First-principles data

formula	symmetry	case	method	vacuum work function [eV]
RhIrFeSc	#216	(110) slab, 4.4 Å thick film	PBEsol+SOC	3.9